DFT results

We ran DFT-r2SCAN on RuCo3NiSi10 [Cm] (-1% uniaxial strain along [010]) and found that its electronic density of states near the Fermi level (within about 0.4 eV) is 0.323 states/eV per atom, its total energy per atom referenced to zero strain is 0.616 meV atom⁻¹ and its uniaxial stress σ (positive in tension) is -1.598 GPa.
We ran PET-OMat-S (machine-learned potential) on B1 VC (-2% biaxial strain parallel to (001)) and found that its lowest optical phonon frequency at Γ (imaginary shown as negative) is 565.5 cm^-1.
When In1 Si1 [No. 119] is calculated with revTPSS, the electronic density of states near the Fermi level (within about 0.2 eV) is 0.469 states/eV per atom and the avg. Fermi velocity vF is 10.45 10⁵ m/s.
We ran RPBE on Ca1 O6 Pb1 Zr2 [No. 38] (under 16 GPa) and found that its direction-averaged hole mass mh (harmonic mean) is 0.514 mₑ.